Compound, Symmetry, Case, Functional, Remark, Result
Zr2TiSi2 (100), P4/mbm, 10.2 Å film, HISS, doubtful: it includes the strain energy of another functional's geometry, surface energy 2.58 J m⁻²
HfZrV4, F-43m, -, r2SCAN, -, a 7.310 Å
RbYTlInI6, R3, -, PBEsol, -, harmonic average of the effective mass of holes over crystal directions 0.842 m₀; Hill-averaged shear modulus GH 2.33 GPa; Hill-averaged Young's modulus 6.56 GPa; elastic constant C11 16.82 GPa; elastic constant C12 14.22 GPa; elastic constant C13 9.78 GPa
TiMn2Al, Fm-3m, "neutral antisite Ti on the Al sublattice, 32-atom cell", r2SCAN, doubtful, average outward breathing displacement of the defect's nearest neighbours -0.026 Å; maximum host-atom displacement 0.046 Å
Hf4AuGeN2, P-6m2, "neutral Ge vacancy, 32-atom cell", HSE06, -, density of states within about 0.4 eV of the Fermi energy 0.317 states/eV per atom
La4AgIn (110), P4/mmm, 11.1 Å film, HSE06, -, calculated band gap 0.00 eV
BiGaSnTe, R3m, "freestanding sheet, 2 layers", HSE06+D3(BJ), doubtful, conduction band minimum below the vacuum level 3.75 eV
ScBiSb2Se6, -, "neutral vacancy on the Sb sublattice (6-fold site) in a sheet, 20-atom cell", r2SCAN, -, thickness between the outermost atoms 6.590 Å; average outward breathing displacement of the defect's nearest neighbours -0.045 Å; maximum host-atom displacement 0.275 Å
Nb8Ir (110), I4/mmm, 6.8 Å film, HSE06, -, density of states within about 0.2 eV of the Fermi energy 0.769 states/eV per atom
Ag9Ga2Sn, P4/mmm, "neutral vacancy on the Ga sublattice, 24-atom cell", r2SCAN, -, average outward breathing displacement of the defect's nearest neighbours -0.016 Å; maximum host-atom displacement 0.072 Å
CaCo2SiGe, I4mm, -, HSE06, -, elastic constant C33 163.1 GPa; elastic constant C44 83.63 GPa; ν_VRH 0.195
InSnBi (11-20), P3m1, 6.8 Å film, r2SCAN, -, WF 3.93 eV